Calculated properties

| Formula | Symmetry | System | Theory | Remark | m$_{e}$* [m_e] | measured |
|---|---|---|---|---|---|---|
| fluorite calcium difluoride | - | at 10 GPa | GLLB-SC | - | 0.63 | - |
| Ca$_{2}$PI | R$\bar{3}$m, No. 166 | -2.4% biaxial strain in the (11-20) plane | mBJ | doubtful | 0.48 | - |
| zinc-blende ZnO | - | +2% biaxial strain in the (001) plane, other dimensions held | WC | - | 0.11 | unstrained ZnO (phase not stated): electron mass 0.24 m_e (single crystal, bare mass, above LO phonon frequency, Faraday effect) |
| KZnSb | P-6m2 | - | AM05 | - | 0.05 | - |
| MgAl2GeN4 | I-4 | on the lattice of MgGa2GeN4 | DFT-r2SCAN | - | 0.26 | - |
| ordered Sc$_{0.5}$In$_{0.5}$N | R3m, No. 160 | at 2.5 GPa | vdW-DF-cx | - | 0.21 | - |
| ordered Al$_{0.5}$Ga$_{0.5}$N | R$\bar{3}$m, No. 166 | - | LAK | - | 0.34 | - |
| 6H-carborundum | P6$_{3}$mc, No. 186 | - | DFT-PBE | - | 0.49 | electron mass 0.61 m_e (6H) |
| wurtzite AlN | P63mc | - | PBEsol+D3(BJ) | - | 0.30 | - |
| yttrium scandium aluminum nitride (YScAl$_{2}$N$_{4}$) | P4mm, No. 99 | - | mBJ | doubtful | 0.39 | - |
| sodium tantalum nitride (NaTaN$_{2}$) | R$\bar{3}$m, No. 166 | -0.8% biaxial strain in the (11-20) plane | DFT-r2SCAN | doubtful | 0.60 | - |
| zinc-blende BP | F-43m | at 3 GPa | GFN1-xTB (tight binding) | - | 0.52 | BP (zincblende, F-43m) at ambient pressure: electron mass 0.67 m_e (300 K) |
| ordered Sc$_{0.5}$Al$_{0.5}$N | P4/mmm, No. 123 | - | DFT-PBE | - | 0.24 | - |
| indium aluminum phosphide (In$_{2}$AlP$_{3}$) | Imm2, No. 44 | - | revTPSS | - | 0.12 | - |
| ordered Sc$_{0.25}$In$_{0.25}$Al$_{0.5}$N | P4mm, No. 99 | on the lattice of ScGaAl2N4 | DFT-PBE | - | 0.25 | - |
| indium aluminum arsenide (In$_{2}$AlAs$_{3}$) | Imm2, No. 44 | - | revTPSS | - | 0.04 | - |